A 2D form of BiSb3Se2Te4 (No. 8) (1L) was studied in RPBE+D3 (remark: doubtful), where its directionally averaged hole effective mass (harmonic mean) equals 0.239 m_0. GeSnSi2O8 (P3) was studied in PBE (remark: doubtful), where its directionally averaged hole effective mass (harmonic mean) equals 3.295 m_0. YSc4AlGaN7 (Cm) was studied in PBEsol, where its directionally averaged hole effective mass (harmonic mean) equals 0.460 m_0 and its energy of mixing ΔE_mix (reference states: YSc4Al2N7 and YSc4Ga2N7, both in space group Cm) equals 0.227 meV atom⁻¹. Within GLLB-SC, MgCd2ZnTeS3 (No. 1) is found to have a directionally averaged hole effective mass (harmonic mean) of 0.456 m_0. Cs4Sb3As2P (No. 8) was studied in PBE, where its directionally averaged hole effective mass (harmonic mean) equals 0.529 m_0 and its energy of mixing ΔE_mix (reference states: Cs4Sb3P3 and Cs4Sb3As3, both in space group Cm) equals 1.518 meV atom⁻¹. Bi2Sb2S3TeSe2 (No. 6) was studied in PBE+D3(BJ) (remark: doubtful), where its directionally averaged hole effective mass (harmonic mean) equals 0.470 m_0. r-boron nitride was studied in r²SCAN, where its directionally averaged hole effective mass (harmonic mean) equals 0.943 m_0. Hf3Si3N8 (No. 146) was studied in PBE, where its directionally averaged hole effective mass (harmonic mean) equals 1.500 m_0. InAlSTe (No. 5) was studied in revTPSS (remark: doubtful: the gap is so narrow that the bands may be inverted), where its directionally averaged hole effective mass (harmonic mean) equals 0.411 m_0. Ba2Sr2Hf3ZrO12 (No. 99) was studied in PBEsol (remark: doubtful), where its directionally averaged hole effective mass (harmonic mean) equals 1.189 m_0. A 2D form of rhombohedral bismuth triselenide (No. 166) (number of layers: 3) was studied in GLLB-SC (remark: doubtful), where its directionally averaged hole effective mass (harmonic mean) equals 0.486 m_0. BiSbSTe2 (R3m) was studied in optB86b-vdW, where its directionally averaged hole effective mass (harmonic mean) equals 0.156 m_0. Within PBEsol, InAl2GaO6 (indium aluminum gallium oxide) (No. 146) (remark: doubtful) is found to have a directionally averaged hole effective mass (harmonic mean) of 1.931 m_0. beta-vanadia was studied in rev-vdW-DF2, where its directionally averaged hole effective mass (harmonic mean) equals 2.658 m_0. Within PBEsol, Cs4Na3LiSi2O8 (No. 1) (remark: doubtful) is found to have a directionally averaged hole effective mass (harmonic mean) of 5.438 m_0. Within PBEsol, LaY5Ta2O14 (C2/m) is found to have a directionally averaged hole effective mass (harmonic mean) of 1.953 m_0.